First-principles data

Y in place of Hf at the (011) twin boundary in m-HfO2, solute on the Hf sublattice 2.2 Å from the boundary plane, charge state -1, coverage one atom per 1.13 nm² / r²SCAN (remark: not checked against measurements; no finite-size charge correction; the two grains differ in potential) / segregation energy E_seg (zero: solute substituting in bulk HfO2, negative: bound): -0.52 eV